Computed values

compound & symmetry & case & method & electronic DOS in a window of about ±0.2 eV centered on the Fermi energy [states/eV per atom] & E$_{strain}$ [meV atom⁻¹] & mean in-plane stress (negative in compression) [GPa] \\
\hline
tetragonal Al$_3$Cu$_2$Pd & P4/mmm, No. 123 & +1.6% equibiaxial strain in (001) & r²SCAN-L & 0.263 & 2.433 & 2.293 \\